Computed values

At the r2SCAN+rVV10 level, the interface between lead(111) and dimolybdenum nitride (001) shows a work of separation of 1.70 J/m², a work of adhesion (at most twice the metal's surface energy) of 0.931 J/m², a contact angle of 0 degrees and a spacing of 2.40 Å. According to r2SCAN+rVV10, orthorhombic ScAlN2(100) [wurtzite (11-20)] grown on trigonal SrMg2Sb2(10-11) has a work of separation of 1.03 J/m², a shortest distance across of 2.06 Å and an interface dipole of -0.718 eV. At the r2SCAN+rVV10 level, cubic strontium titanate (100) grown on cubic ScPtSb(100), lattice match 2 shows a work of separation of 1.21 J/m², a shortest distance across of 2.07 Å and an interface dipole of -0.465 eV. At the r2SCAN+rVV10 level, the interface between titanium aluminide (101) and polar orthorhombic hafnia-structured hafnium oxide (210) (remark: this method failed a lab check: a work of adhesion's change between two substrates) shows a work of separation of 1.96 J/m², a work of adhesion (at most twice the metal's surface energy) of 1.96 J/m² and a contact angle of 92.4 degrees.